r²SCAN and HSE06 run on Ag2MnSiS4 [I-42m, #121] (remark: signs depend on the cell's orientation) finished: piezoelectric charge coefficient d14 = -12.6 pC/N, piezoelectric charge coefficient d36 = -11.3 pC/N
r²SCAN+U and HSE06 run on LuFe2O4 [Pm, #6] (remark: signs depend on the cell's orientation) finished: piezoelectric charge coefficient d11 = -24.2 pC/N, piezoelectric charge coefficient d12 = 20.5 pC/N, piezoelectric charge coefficient d13 = -8.5 pC/N, piezoelectric charge coefficient d15 = -4.9 pC/N, piezoelectric charge coefficient d24 = 0.2 pC/N, piezoelectric charge coefficient d26 = 9.3 pC/N
r²SCAN run on Cu2MgTiSe4 [I-42m, #121] (remark: signs depend on the cell's orientation) finished: piezoelectric charge coefficient d14 = 0.2 pC/N, piezoelectric charge coefficient d36 = -6.9 pC/N
r²SCAN run on AgScSeS [R3m] (remark: signs depend on the cell's orientation) finished: piezoelectric charge coefficient d15 = 29.0 pC/N, piezoelectric charge coefficient d22 = -6.8 pC/N, piezoelectric charge coefficient d31 = 2.2 pC/N, piezoelectric charge coefficient d33 = -4.1 pC/N
r²SCAN+U and HSE06 run on FeVSbO6 [P42nm, #102] (remark: signs depend on the cell's orientation) finished: piezoelectric charge coefficient d15 = 0.2 pC/N, piezoelectric charge coefficient d31 = 0.2 pC/N, piezoelectric charge coefficient d33 = 0.7 pC/N
r²SCAN run on Zn2WMoN4 [P-6m2, #187] (remark: signs depend on the cell's orientation) finished: piezoelectric charge coefficient d22 = 0.9 pC/N
r²SCAN run on CaAl2As2O7 [R32, #155] (remark: signs depend on the cell's orientation) finished: piezoelectric charge coefficient d11 = 2.8 pC/N, piezoelectric charge coefficient d14 = 0.1 pC/N
r²SCAN+rVV10 and r²SCAN run on BaAu2SnSe3S [P1, #1] (remark: signs depend on the cell's orientation) finished: piezoelectric charge coefficient d11 = -4.6 pC/N, piezoelectric charge coefficient d12 = -5.1 pC/N, piezoelectric charge coefficient d13 = 7.6 pC/N, piezoelectric charge coefficient d14 = -0.5 pC/N, piezoelectric charge coefficient d15 = -3.8 pC/N, piezoelectric charge coefficient d16 = -13.2 pC/N
r²SCAN run on Lu11Y5O24 [C2, #5] (remark: signs depend on the cell's orientation) finished: piezoelectric charge coefficient d34 = -0.1 pC/N, piezoelectric charge coefficient d36 = 0.1 pC/N
r²SCAN+rVV10 and r²SCAN run on smirnite (Bi2O2(TeO3)) (remark: signs depend on the cell's orientation) finished: piezoelectric charge coefficient d15 = 25.5 pC/N, piezoelectric charge coefficient d24 = -0.8 pC/N, piezoelectric charge coefficient d31 = -0.7 pC/N, piezoelectric charge coefficient d32 = -3.8 pC/N, piezoelectric charge coefficient d33 = 5.2 pC/N
r²SCAN+rVV10 and r²SCAN run on AgGaSnS4 [I-4, #82] (remark: signs depend on the cell's orientation) finished: piezoelectric charge coefficient d14 = -10.2 pC/N, piezoelectric charge coefficient d15 = -1.3 pC/N, piezoelectric charge coefficient d31 = 1.8 pC/N, piezoelectric charge coefficient d36 = -12.9 pC/N
r²SCAN+U and HSE06 run on MgMnGa2O6 [R3] (remark: signs depend on the cell's orientation) finished: piezoelectric charge coefficient d11 = -2.3 pC/N, piezoelectric charge coefficient d14 = 1.8 pC/N, piezoelectric charge coefficient d15 = -2.5 pC/N, piezoelectric charge coefficient d22 = -0.6 pC/N, piezoelectric charge coefficient d31 = -0.7 pC/N, piezoelectric charge coefficient d33 = 0.4 pC/N